{"formula": "BaAu2InSn", "case": "(100) film, about 9 Å thick, with Ag for the outermost Au", "xc": "LDA", "work function [eV]": 3.67}
{"formula": "LaPdZnGe2", "sg": "I-4m2", "case": "(100) surface, 6.3 Å film", "xc": "r2SCAN+SOC", "remark": "doubtful: the cell's symmetry or starting geometry may have kept it from a lower structure", "work function [eV]": 4.05}
{"formula": "cobalt", "case": "slab model of the (0001) surface, around 10 Å in thickness", "xc": "r²SCAN", "work function [eV]": 5.02}
{"formula": "(100) Al2 Ca1 Ga2 surface", "sg": "P4/nmm, #129", "case": "8.6 Å thin film", "xc": "r2SCAN+rVV10", "work function [eV]": 4.04}